Computed values

formula; symmetry; functional; formation energy [eV per atom]
KTmO2; R-3m; MACE-MPA-0 (machine-learned potential); -2.96